{"compound": "Sr3MnN3", "space_group": "Cmcm", "system": "evaluated at temperature T = 600 K", "method": "r2SCAN", "phonon thermal conductivity along the a axis [W/(m K)]": 1.9, "lattice thermal conductivity along the b axis [W/(m K)]": 1.9, "lattice thermal conductivity κl in the c direction [W/(m K)]": 2.3}
{"compound": "ordered In0.75Ga0.25N", "space_group": "Cm", "system": "evaluated at temperature T = 600 K", "method": "r2SCAN", "phonon thermal conductivity along the a axis [W/(m K)]": 22, "lattice thermal conductivity along the b axis [W/(m K)]": 26, "lattice thermal conductivity κl in the c direction [W/(m K)]": 24}